First-principles data

HSEsol predicts that BaMnSO (space group P2<sub>1</sub>/m) (fixed BaCoSO cell) has a max. atomic spin moment m<sub>s</sub> of 4.300 μ_B.
r²SCAN+rVV10 gives NiRe<sub>2</sub>O<sub>8</sub> (space group P-3m1) (under biaxial strain of +2% in the (0001) plane) a max. atomic spin moment m<sub>s</sub> of 1.719 μ_B, an E<sub>strained</sub> − E<sub>unstrained</sub> of 3.567 meV atom⁻¹ and a mean in-plane stress σ<sub>∥</sub> (positive = tensile) of 1.927 GPa.
HSE06+D3(BJ) predicts that VS<sub>2</sub> (space group R-3m) has a max. atomic spin moment m<sub>s</sub> of 1.137 μ_B.
LDA+U gives rhombohedral BiFeO<sub>3</sub> (space group R3c) (under biaxial strain of -2% in the (0001) plane) a max. atomic spin moment m<sub>s</sub> of 4.087 μ_B. In the lab, unstrained BiFeO3 (R3c) shows an ordered moment of 3.8 μB (for Fe, approximate).